Calculated properties

1. monoclinic RuO4 (ruthenium tetraoxide) (C2/c, #15), (001) in-plane biaxial strain of +2%: rev-vdW-DF2 (remark: doubtful) directional harmonic mean hole mass ⟨1/m_h*⟩⁻¹ 2.964 m₀
2. monoclinic AuCl3 (auric chloride) (P2_1/c, #14), (001) in-plane biaxial strain of +0.5%: rev-vdW-DF2 (remark: doubtful) directional harmonic mean hole mass ⟨1/m_h*⟩⁻¹ 1.898 m₀
3. rhombohedral ZnGa2AsPO7 (R3, #146): DFT-r2SCAN (remark: doubtful) directional harmonic mean hole mass ⟨1/m_h*⟩⁻¹ 5.804 m₀
4. triclinic C4H12F4O2Te2Pb2 (P-1, #2), under an applied pressure of 4.5 GPa: r²SCAN+rVV10 directional harmonic mean hole mass ⟨1/m_h*⟩⁻¹ 1.672 m₀
5. Pb2HgSSe2 (Cmc21): DFT-r2SCAN (remark: doubtful) directional harmonic mean hole mass ⟨1/m_h*⟩⁻¹ 0.396 m₀
6. orthorhombic PbCd4S5 (Imm2, #44): DFT-r2SCAN directional harmonic mean hole mass ⟨1/m_h*⟩⁻¹ 2.561 m₀
7. SrPbHf2O6 (Imm2): AM05 directional harmonic mean hole mass ⟨1/m_h*⟩⁻¹ 1.849 m₀
8. fergusonite yttrium orthoniobate, [100], [010] shear strain component = +2.25%: DFT (LDA) directional harmonic mean hole mass ⟨1/m_h*⟩⁻¹ 1.706 m₀
9. Pb3CdSe2Te2 (R-3m), +1.5% biaxial strain in the (11-20) plane: DFT-r2SCAN directional harmonic mean hole mass ⟨1/m_h*⟩⁻¹ 0.359 m₀, energy difference ΔE with respect to the unstrained lattice 2.486 meV atom⁻¹, direction-averaged in-plane stress σ_ip (positive for tension) 0.903 GPa
10. β-trilithium nitride: GLLB-SC directional harmonic mean hole mass ⟨1/m_h*⟩⁻¹ 1.061 m₀
11. triclinic C2H7N3O2 (P-1, #2), under an applied pressure of 2 GPa: DFT (LDA) directional harmonic mean hole mass ⟨1/m_h*⟩⁻¹ 2.859 m₀
12. orthorhombic Al2TiO5 (dialuminium titanium pentaoxide) (Pnnm, #58), under an applied pressure of 10 GPa: DFT-PBEsol (remark: doubtful) directional harmonic mean hole mass ⟨1/m_h*⟩⁻¹ 3.129 m₀
13. tetragonal SrCaTi2O6 (I-42m, #121), using the SrCaHf2O6 cell parameters: r²SCAN+rVV10 (remark: doubtful) directional harmonic mean hole mass ⟨1/m_h*⟩⁻¹ 1.760 m₀
14. orthorhombic YMoN3 (Ama2, #40): BEEF-vdW directional harmonic mean hole mass ⟨1/m_h*⟩⁻¹ 0.827 m₀, median energy of optical transitions 4.601 eV
15. YGeTaO6 (P312), -1% biaxial strain in the (0001) plane: DFT-PBEsol (remark: doubtful) directional harmonic mean hole mass ⟨1/m_h*⟩⁻¹ 2.205 m₀
16. cubic potassium cadmium trifluoride (Pm-3m, #221): PBEsol+D3(BJ) (remark: doubtful) directional harmonic mean hole mass ⟨1/m_h*⟩⁻¹ 0.948 m₀
17. trigonal CdZn5Se2Te4 (P3m1, #156), using the MgZn5Se2Te4 cell parameters: MVS directional harmonic mean hole mass ⟨1/m_h*⟩⁻¹ 0.462 m₀
18. monoclinic Ba2TlNbO6 (C2/m, #12): mTASK (remark: doubtful) directional harmonic mean hole mass ⟨1/m_h*⟩⁻¹ 0.640 m₀
19. Li2TaBiO6 (R3): DFT-PBEsol directional harmonic mean hole mass ⟨1/m_h*⟩⁻¹ 2.055 m₀, VRH shear modulus G 81.86 GPa, E_Hill 199.6 GPa, c11 213.1 GPa, c12 51.54 GPa
20. orthorhombic Cu2InAlSe4 (Aem2, #39): AK13 (remark: doubtful) directional harmonic mean hole mass ⟨1/m_h*⟩⁻¹ 0.794 m₀
21. titanite-type CaSi2O5: BLYP (remark: doubtful) directional harmonic mean hole mass ⟨1/m_h*⟩⁻¹ 2.537 m₀
22. triclinic GaAlSTeSe (P1, #1): DFT-PBEsol directional harmonic mean hole mass ⟨1/m_h*⟩⁻¹ 0.491 m₀, median energy of optical transitions 4.769 eV
23. monoclinic C7H4NiO2S7 (C2/c, #15), under an applied pressure of 2 GPa: vdW-DF-cx directional harmonic mean hole mass ⟨1/m_h*⟩⁻¹ 2.718 m₀
24. triclinic C18H12N4 (P-1, #2): HSE06+D3 (remark: doubtful) directional harmonic mean hole mass ⟨1/m_h*⟩⁻¹ 0.914 m₀